DFT results

Task: estimate the DFT-LDA result for a (001) surface slab of palladium (film thickness ~10 Å).
Answer: DOS within ~0.2 eV of EF 2.212 states/eV per atom

Q: What does DFT-LDA give for Ti2VN3 (space group I4/mmm, #139)?
A: The DOS within ~0.2 eV of EF is 0.555 states/eV per atom.

Task: estimate the rev-vdW-DF2 result for GaAlNAs (space group P3m1, #156).
Answer: DOS within ~0.2 eV of EF 0.139 states/eV per atom

Task: estimate the r²SCAN result for a (001) film of ThGe2 (about 10 Å thick).
Answer: DOS within ~0.2 eV of EF 0.537 states/eV per atom

Task: estimate the GGA-PBE result for the (001) cubic titanium(IV) carbide surface (8.6 Å thick layer).
Answer: DOS within ~0.2 eV of EF 0.181 states/eV per atom

Task: estimate the GGA-PBEsol result for the (110) B2 MgY surface (8.1 Å thick layer).
Answer: DOS within ~0.2 eV of EF 1.260 states/eV per atom

Q: What does PBE+D3 give for AuCuAl4 (space group I422, #97)?
A: The DOS within ~0.2 eV of EF is 0.336 states/eV per atom.

Q: What does GGA-PBEsol give for the (001) B27 titanium monosilicide surface (5.0 Å thick layer)?
A: The DOS within ~0.2 eV of EF is 1.253 states/eV per atom.

Task: estimate the r2SCAN+SOC result for the (001) tetragonal tungsten silicide surface (space group I4/mmm, #139) (15.6 Å thick layer).
Answer: DOS within ~0.2 eV of EF 0.271 states/eV per atom

Task: estimate the PW91 result for OsO2 (space group P42/mnm).
Answer: DOS within ~0.2 eV of EF 0.494 states/eV per atom

Task: estimate the GGA-PBE result for the (001) NiAl2 surface (space group Immm, #71) (16.0 Å thick layer).
Answer: DOS within ~0.2 eV of EF 0.474 states/eV per atom

Q: What does r²SCAN give for a two-dimensional (2D) nanosheet of NbWS4 (space group Pm, #6) (2 ML)?
A: The DOS within ~0.2 eV of EF is 0.441 states/eV per atom.

Task: estimate the GGA-PBE result for the (100) Co3Pd surface (space group Imm2, #44) (6.4 Å thick layer).
Answer: DOS within ~0.2 eV of EF 1.203 states/eV per atom, near-EF spin polarization -73.36 % and maximum atom-resolved spin moment 2.041 μB

Q: What does GGA-PBEsol give for the (010) Pt2SeTe3 surface (space group Cm, #8) (8.0 Å thick layer)?
A: The DOS within ~0.2 eV of EF is 0.619 states/eV per atom.

Q: What does GGA-PBE give for the (001) Fe4B3 surface (space group C2/c, #15) (7.5 Å thick layer)?
A: The DOS within ~0.2 eV of EF is 0.712 states/eV per atom, the near-EF spin polarization is -39.39 % and the maximum atom-resolved spin moment is 2.302 μB.

Task: estimate the r²SCAN result for the (010) SnSi5C2 surface (space group Cm, #8) (5.4 Å thick layer).
Answer: DOS within ~0.2 eV of EF 0.411 states/eV per atom